{"compound": "elementary step Mo(CH2CHCHCH2)3* + * → Mo(CH2CHCHCH2)2(CH2CHCCH2)* + H* on Mo(110)", "method": "rev-vdW-DF2", "remark": "the barrier may be far too high, as the path may not begin at the reactant's lowest pose", "zero-point vibrational energy correction to the forward reaction barrier [eV]": -0.18}
{"compound": "carbon dangling bond back-bonded to three silicon atoms near the interface of SiO2 on the polar basal faces of 4H-SiC (model #2)", "system": "0.8 Å into the 4H-SiC from interface 2, the C face, (000-1), of 4H-SiC against SiO2, total charge 0, reaction: C• + H2 → C-H + H", "method": "r2SCAN", "remark": "one path at one site in one model; the start is hardly a minimum; only H's modes are counted; the same calculation in HSE06 missed its lab check", "ZPE(TS) − ZPE(initial state), H isotope [eV]": -0.094, "ΔE_ZPE‡ (forward, D) [eV]": -0.067, "zero-point energy correction to the reverse barrier for hydrogen [eV]": -0.063, "ΔZPE‡_rev (D) [eV]": -0.044, "ΔE_ZPE (reaction, H) [eV]": -0.031, "ZPE correction to the reaction energy (D) [eV]": -0.022}